First-principles data

According to r²SCAN, Cl_Mo at the (112)[1-10] symmetric tilt grain boundary in C11b MoSi2 (substituted for the most compressed Mo atom, one solute atom per 0.82 nm² of grain boundary) (remark: not checked against measurements; the solute relaxes over 1 Å off that site) has a segregation energy from substitutional solution in the MoSi2 bulk (negative when the solute is bound) of -1.74 eV.